Calculated properties

Within r²SCAN+D4, MgCd3F8 (space group Immm) is found to have a theoretical band-gap energy of 4.17 eV.
Within r2SCAN meta-GGA, TiNiCuSi2 (space group I-4m2) is found to have a phonon-limited basal-plane resistivity at room temperature of 16.93 micro-ohm cm, a c-axis electron-phonon resistivity at room temperature of 17.84 micro-ohm cm, a λ of 0.261 and a 300 K electron mean free path of 8.351 nm.